(221)-oriented L12 ScGa$_{3}$ surface (Pm$\bar{3}$m); r2SCAN meta-GGA; work function 4.03 eV
(110)-oriented MnCo$_{5}$Ga$_{4}$ surface (P4/mmm); r2SCAN meta-GGA; work function 4.85 eV